Calculated properties

1. As4 Ba6 Bi1 Sb1 [P31m]: BEEF-vdW E<sub>f</sub> -1.04 eV per atom
2. Gd1 I1 S1 [Pmmn], isolated sheet, 1 monolayer: PET-OMat-S+D3(BJ) (machine-learned potential) E<sub>f</sub> -1.97 eV per atom
3. Ag8Sn [I4/mmm]: LDA (remark: doubtful: it includes the strain energy of another functional's geometry) E<sub>f</sub> 0.02 eV per atom
4. Ag4 Se5 Te1 [I4/m]: optB88-vdW (remark: doubtful: it includes the strain energy of another functional's geometry) E<sub>f</sub> -0.02 eV per atom
5. Al5 Ba1 Ni1 Pt1 [Imm2]: r2SCAN+rVV10 (remark: doubtful: it includes the strain energy of another functional's geometry) E<sub>f</sub> -0.66 eV per atom
6. V3CrAl5 [Imm2]: PET-OMat-S (machine-learned potential) E<sub>f</sub> -0.13 eV per atom
7. Ta4ReWMn2 [Pmm2]: PBEsol E<sub>f</sub> -0.23 eV per atom
8. KLi7O4 [P-43m]: HSE06 E<sub>f</sub> -1.54 eV per atom
9. Co3 Ga2 Mn1 [Cmmm]: HSE06 (remark: doubtful: it includes the strain energy of another functional's geometry) E<sub>f</sub> -0.11 eV per atom
10. Ge3 Hf2 Ni4 Si1 Ti2 [Cm]: mBEEF (remark: doubtful: it includes the strain energy of another functional's geometry) E<sub>f</sub> -0.79 eV per atom
11. Mg2Y4MnCrB2 [I4/mmm]: PBEsol E<sub>f</sub> 0.01 eV per atom
12. Cd2 Se1 Te2 Zn1 [Cm]: MACE-MPA-0 (machine-learned potential) E<sub>f</sub> -0.54 eV per atom